Crystal & Symmetry & Case & Method & Remark & Result \\
\hline
4H-SiC & P6_3mc & nearest-neighbor P_C–Va_C pair, 4H polytype, charge +2, spin 1/2, on the quasi-cubic site of C and the quasi-cubic site of C, about C1 symmetry, nucleus: Si with 3 C at 1.87 to 1.91 Å and 1 Si at 2.63 Å, 3.31 Å from the atom with the most spin & PBEsol on HSE06 geometries & - & net spin within the atom's Voronoi cell 0.079 electrons \\
diamond cubic Si & - & nearest-neighbor C_i–O_i pair, charge +1, spin 1/2, about Cs symmetry, nucleus: Si with 4 Si at 2.33 to 2.36 Å, 3.16 Å from the atom with the most spin, mean of 2 alike & DD-PBE0 on HSE06 geometries & sensitive to the k-mesh & net spin within the atom's Voronoi cell 0.039 electrons \\
β-Si3N4 & P6_3/m & S_N, charge -2, spin 1/2, on the N site with 3 Si at a mean 1.74 Å, about C1 symmetry, nucleus: Si with 3 N at 1.77 to 1.85 Å and 1 Si at 2.44 Å, 3.03 Å from the atom with the most spin & DFT-HSE06 & this charge is never the stable one & net spin within the atom's Voronoi cell 0.082 electrons; atomic s spin population ρs (PAW sphere) 0.003 electrons; spin-up minus spin-down p occupation in the atom's PAW sphere 0.015 electrons; d-projected spin magnetization within the atom's PAW sphere 0.013 electrons \\
monoclinic HfO2 & P2_1/c & nearest-neighbor F_O–H_i pair, charge +1, spin 1/2, on the O site with 3 Hf at a mean 2.08 Å, about C1 symmetry, nucleus: F with 3 Hf at 2.15 to 2.26 Å and 1 O at 2.47 Å, part of the defect, 3.9 Å from the atom with the most spin & r²SCAN on HSE06 geometries & this charge is never the stable one & net spin within the atom's Voronoi cell 0.001 electrons \\